Computed values

Q: What does DFT (PBEsol) give for a neutral missing zinc atom (site 1 of 3) in ordered Mg0.5Zn0.5O (P3m1, no. 156) (36-atom cell, from the pure elements)?
A: The formation energy is 5.68 eV.